At the DFT (PBEsol) level, ZrTiSi4 [Pm] shows a density of states within about 0.4 eV of the Fermi level of 0.271 states/eV per atom.